Simulation summary

At the r²SCAN-D4/SMD//B3LYP-D4 with 12 explicit outer waters level, the aqueous deprotonation reaction [Ni(C₂H₄NO₂)(H₂O)₄]⁺ → [Ni(C₂H₄NO₂)(OH)(H₂O)₃] + H⁺ (ligand, in any protonation state: glycinate) (remark: the same calculation in ωB97M-V/SMD missed its lab check; the method's mean absolute error on like measurements is 2.6 log units) shows an acid dissociation exponent at 25 °C of 7.6. At the HSE06 on r²SCAN geometries level, a Zn atom (bonded to 4 O at 1.93 to 2.13 Å) in amorphous In-Zn oxide (In:Zn = 2:1) (defect-free, quenched sample 2) (remark: such values missed their lab check; a learned potential made the glass) shows a zinc-67 quadrupolar coupling C_Q of -29.9 MHz.